Computed values

| Formula | Space group | Case | Theory | Remark | Substitution energy [eV] |
|---|---|---|---|---|---|
| Heusler GaCo₂Fe | - | W_Ga center, 1 out of 8 | GGA-PBEsol | - | 1.52 |
| tetragonal CZTS | No. 82 | P_S center, 1 out of 16 | GGA-PBEsol | - | 1.16 |
| tetragonal NiLaSiN | No. 129 | C_N center, 1 out of 8 | HSE06 | - | 2.55 |
| tetragonal Zn-Ga compound Zn₂Ga | No. 139 | In_Ga center, 1 out of 9 | HSE06 | - | 0.23 |
| CrGaAl2 | I4/mmm | W substituting for Cr, 1 in 8 | GGA-PBEsol | - | 0.19 |
| 1T-TaS2 | P-3m1 | Pt substituting for Ta, 1 in 9 | r2SCAN+rVV10 | - | 2.99 |
| In3S4 | I41/amd | Ge substituting for In (6-fold site), 1 in 12 | HSE06 | doubtful: this method may have relaxed the cell to another structure than the given one | 0.38 |
| NaPd3Ge2 | Imma | Cu substituting for Pd (site 2 of 2), 1 in 18 | r²SCAN | - | 1.10 |
| tetragonal Mg-Sn compound Mg₇Sn | No. 139 | Al_Sn center, 1 out of 9 | HSE06 | - | 0.56 |
| hexagonal Ni₆In₂SnSb (nickel indium tin antimonide) | No. 187 | Pt_Ni center (next to 2 In, 6 Ni and 3 Sb), 1 out of 24 | mBEEF | doubtful: it includes the strain energy of another functional's geometry | 0.27 |
| trigonal Ca-Pd-In compound CaPdIn | No. 157 | Au_Pd center (next to 3 Ca and 6 In), 1 out of 9 | r²SCAN | - | 0.20 |
| orthorhombic Sr₄Ga₃Ge (strontium gallium germanide) | No. 25 | Ca_Sr center (next to 5 Ga and 2 Ge), 1 out of 16 | vdW-DF2 | - | -0.01 |
| W3SnS4Se4 | Pm | Cl substituting for S (site 1 of 4), 1 in 8 | r2SCAN+D3(BJ) | - | 0.97 |
| stannite Cu2ZnSiTe4 | I-42m | Sn substituting for Zn, 1 in 4 | GGA-PBEsol | - | 1.36 |
| Ba4Mg2RhCu | P-6m2 | Au substituting for Cu, 1 in 4 | HSE06 | - | -1.49 |
| orthorhombic antimony sulfide | - | Mn_Sb center (5-fold site), 1 out of 16 | r2SCAN+D3(BJ) | - | -0.92 |